| compound | case | method | remark | result |
|---|---|---|---|---|
| amorphous Ga-Zn oxide (Ga:Zn = 5:1) | O atom (bonded to 3 Ga at 1.83 to 1.89 Å) (the lower in coupling of 2 such), defect-free, quenched sample 8 | HSE06 on r2SCAN geometries | such values missed their lab check; a learned potential made the glass | ¹⁷O NMR quadrupolar coupling parameter C_Q 6.33 MHz |
| amorphous Ga-Zn oxide (Ga:Zn = 1:5) | O atom (bonded to 4 Zn; 3.17 Å from the defect) at an O vacancy (charge +2; the missing O was bonded to 1 Ga and 2 Zn; nearest metals Ga at 1.8 Å, Zn at 2.1 Å, Zn at 2.5 Å, Zn at 3.2 Å and Zn at 3.6 Å) | HSE06 on r2SCAN geometries | such values missed their lab check; a learned potential made the glass | ¹⁷O NMR quadrupolar coupling parameter C_Q -1.61 MHz |
| amorphous In-Ga oxide (In:Ga = 2:1) | O atom (bonded to 3 In and 1 Ga; 3.16 Å from the defect) at an O vacancy holding two H (charge +2; as one H on metal and a hydroxyl; the missing O was bonded to 2 In and 1 Ga; nearest metals Ga at 1.9 Å, In at 2.2 Å, In at 2.2 Å, In at 3.4 Å and In at 3.7 Å) | r2SCAN | such values missed their lab check; a learned potential made the glass; the sign means little, as η is near 1 | ¹⁷O NMR quadrupolar coupling parameter C_Q 2.09 MHz; ηQ 0.98 |
| amorphous Ga-Zn mixed oxide with a molar Ga-to-Zn ratio of 1:2 | O atom (bonded to 2 Ga and 2 Zn; to 1 Ga and 3 Zn without the defect; 3.72 Å from the defect) at an O vacancy (charge +2; the missing O was bonded to 1 Ga and 3 Zn; nearest metals Zn at 2.1 Å, Zn at 2.3 Å, Zn at 2.5 Å, Ga at 3.1 Å and Zn at 3.3 Å) | LAK on r2SCAN geometries | such values missed their lab check; a learned potential made the glass; includes a lasting rearrangement of the glass | ¹⁷O NMR quadrupolar coupling parameter C_Q -3.23 MHz |
| amorphous In-Ga oxide (In:Ga = 1:5) | O atom (bonded to 3 Ga; 3.63 Å from the defect) at an O vacancy holding one H (charge -1; as H on metal; the missing O was bonded to 1 In and 2 Ga; nearest metals Ga at 1.8 Å, In at 2.1 Å, Ga at 2.1 Å, Ga at 3.4 Å and Ga at 3.6 Å) | r2SCAN | such values missed their lab check; a learned potential made the glass; metals trap two of the electrons, and in HSE06 such forms are almost never as stable as charge +1 | ¹⁷O NMR quadrupolar coupling parameter C_Q 5.41 MHz; ηQ 0.44 |
| amorphous In-Ga mixed oxide with a molar In-to-Ga ratio of 1:2 | O atom (bonded to 1 In and 2 Ga; to 1 In and 3 Ga without the defect; 2.21 Å from the defect) at an O vacancy (charge +2; the missing O was bonded to 1 In and 2 Ga; nearest metals Ga at 2.1 Å, Ga at 2.2 Å, In at 2.9 Å, In at 3.3 Å and Ga at 3.4 Å) | HSE06 on r2SCAN geometries | such values missed their lab check; a learned potential made the glass | ¹⁷O NMR quadrupolar coupling parameter C_Q -3.73 MHz |
| amorphous In-Ga-Zn oxide (In:Ga:Zn = 2:3:1) | O atom (bonded to 2 In and 2 Ga; to 1 In and 2 Ga without the defect; 3.08 Å from the defect) at interstitial H (charge -1; as a hydroxyl; nearest metals In at 2.6 Å, In at 2.7 Å, In at 2.7 Å, In at 2.8 Å and In at 2.9 Å) | HSE06 on r2SCAN geometries | such values missed their lab check; a learned potential made the glass; it may ionize in a larger cell; metals trap two of the electrons, and in HSE06 such forms are almost never as stable as charge +1; includes a lasting rearrangement of the glass | ¹⁷O NMR quadrupolar coupling parameter C_Q 3.49 MHz |
| amorphous In-Ga-Zn oxide (In:Ga:Zn = 2:1:3) | O atom (bonded to 2 In, 1 Ga and 1 Zn; 3.01 Å from the defect) at an O vacancy (charge 0; the missing O was bonded to 2 In and 1 Zn; nearest metals In at 2.0 Å, Zn at 2.3 Å, In at 2.6 Å, Zn at 2.6 Å and In at 3.0 Å) | LAK on r2SCAN geometries | such values missed their lab check; a learned potential made the glass; it may ionize in a larger cell | ¹⁷O NMR quadrupolar coupling parameter C_Q 2.33 MHz |
| amorphous In-Zn mixed oxide with a molar In-to-Zn ratio of 1:3 | O atom (bonded to 1 In and 3 Zn at 1.98 to 2.33 Å), defect-free, quenched sample 5 | r2SCAN | such values missed their lab check; a learned potential made the glass | ¹⁷O NMR quadrupolar coupling parameter C_Q 2.70 MHz; ηQ 0.10 |
| amorphous 1:4:1 indium-gallium-zinc oxide | O atom (bonded to 2 Ga and 1 Zn; 2.85 Å from the defect) at interstitial H (charge +1; as a hydroxyl; nearest metals Ga at 2.4 Å, Ga at 2.4 Å, Ga at 2.8 Å, Zn at 2.9 Å and Ga at 3.0 Å) | r2SCAN | such values missed their lab check; a learned potential made the glass | ¹⁷O NMR quadrupolar coupling parameter C_Q 4.88 MHz; ηQ 0.50 |
| amorphous In-Zn oxide (In:Zn = 2:1) | O atom (bonded to 2 In and 2 Zn at 1.96 to 2.42 Å), defect-free, quenched sample 7 | HSE06 on r2SCAN geometries | such values missed their lab check; a learned potential made the glass | ¹⁷O NMR quadrupolar coupling parameter C_Q -1.77 MHz |
| amorphous Ga-Zn mixed oxide with a molar Ga-to-Zn ratio of 2:1 | O atom (bonded to 3 Ga; 3.13 Å from the defect) at interstitial H (charge +1; as a hydroxyl; nearest metals Ga at 2.3 Å, Zn at 2.6 Å, Zn at 2.6 Å, Ga at 3.0 Å and Zn at 3.3 Å) | LAK on r2SCAN geometries | such values missed their lab check; a learned potential made the glass | ¹⁷O NMR quadrupolar coupling parameter C_Q 5.56 MHz |
| amorphous 3:1:1 indium-gallium-zinc oxide | O atom (bonded to 2 In and 1 Zn; 2.71 Å from the defect) at an O vacancy holding one H (charge -1; as H on metal; the missing O was bonded to 2 In and 2 Zn; nearest metals Zn at 1.9 Å, In at 2.2 Å, In at 2.3 Å, Zn at 2.3 Å and Zn at 3.0 Å) | HSE06 on r2SCAN geometries | such values missed their lab check; a learned potential made the glass; it may ionize in a larger cell; metals trap two of the electrons, and in HSE06 such forms are almost never as stable as charge +1 | ¹⁷O NMR quadrupolar coupling parameter C_Q -2.94 MHz |
| amorphous In-Zn mixed oxide with a molar In-to-Zn ratio of 5:1 | O atom (bonded to 4 In; 2.63 Å from the defect) at an O vacancy holding two H (charge 0; as two H on metals; the missing O was bonded to 3 In; nearest metals In at 1.8 Å, In at 2.2 Å, In at 2.3 Å, In at 3.1 Å and In at 3.3 Å) | r2SCAN | such values missed their lab check; a learned potential made the glass; includes a lasting rearrangement of the glass | ¹⁷O NMR quadrupolar coupling parameter C_Q 1.99 MHz; ηQ 0.46 |
| amorphous In-Zn mixed oxide with a molar In-to-Zn ratio of 1:1 | O atom (bonded to 2 In and 2 Zn at 1.98 to 2.24 Å), defect-free, quenched sample 5 | HSE06 on r2SCAN geometries | such values missed their lab check; a learned potential made the glass | ¹⁷O NMR quadrupolar coupling parameter C_Q -4.43 MHz |
| a-InGaZnO₄ (cooling rate 3 K/ps) | O atom (bonded to 1 In, 1 Ga and 1 Zn at 1.83 to 2.15 Å) (the lower in coupling of 2 such), defect-free, quenched sample 6 | r2SCAN | such values missed their lab check; a learned potential made the glass | ¹⁷O NMR quadrupolar coupling parameter C_Q 4.41 MHz; ηQ 0.16 |
| amorphous 2:1:1 indium-gallium-zinc oxide | O atom (bonded to 1 In, 1 Ga and 1 Zn at 1.83 to 2.25 Å), defect-free, quenched sample 8 | HSE06 on r2SCAN geometries | such values missed their lab check; a learned potential made the glass | ¹⁷O NMR quadrupolar coupling parameter C_Q 5.33 MHz |
| amorphous In-Ga mixed oxide with a molar In-to-Ga ratio of 3:1 | O atom (bonded to 1 In and 2 Ga; 3.04 Å from the defect) at interstitial H (charge +1; as a hydroxyl; nearest metals Ga at 2.4 Å, In at 2.6 Å, In at 2.7 Å, In at 3.4 Å and In at 3.6 Å) | HSE06 on r2SCAN geometries | such values missed their lab check; a learned potential made the glass | ¹⁷O NMR quadrupolar coupling parameter C_Q 4.89 MHz |
| amorphous Ga₂O₃ | O atom (bonded to 3 Ga; 3.02 Å from the defect) at interstitial H (charge -1; as H on metal; nearest metals Ga at 1.6 Å, Ga at 1.8 Å, Ga at 3.3 Å, Ga at 3.3 Å and Ga at 3.4 Å) | LAK on r2SCAN geometries | such values missed their lab check; a learned potential made the glass; usually not the lowest form at this charge | ¹⁷O NMR quadrupolar coupling parameter C_Q 5.33 MHz |
| amorphous 3:2:1 indium-gallium-zinc oxide | O atom (bonded to 1 In and 2 Ga at 1.88 to 2.10 Å), defect-free, quenched sample 8 | r2SCAN | such values missed their lab check; a learned potential made the glass | ¹⁷O NMR quadrupolar coupling parameter C_Q 4.14 MHz; ηQ 0.61 |
| amorphous 1:2:1 indium-gallium-zinc oxide | O atom (bonded to 2 Ga and 2 Zn; 3.97 Å from the defect) at an O vacancy holding two H (charge 0; as two H on metals; the missing O was bonded to 1 In, 1 Ga and 1 Zn; nearest metals Zn at 1.8 Å, Ga at 2.1 Å, In at 2.6 Å, Ga at 3.1 Å and Ga at 3.2 Å) | HSE06 on r2SCAN geometries | such values missed their lab check; a learned potential made the glass | ¹⁷O NMR quadrupolar coupling parameter C_Q 4.07 MHz |
| amorphous In-Zn mixed oxide with a molar In-to-Zn ratio of 1:2 | O atom (bonded to 1 In and 3 Zn at 1.92 to 2.19 Å), defect-free, quenched sample 7 | HSE06 on r2SCAN geometries | such values missed their lab check; a learned potential made the glass | ¹⁷O NMR quadrupolar coupling parameter C_Q 2.06 MHz |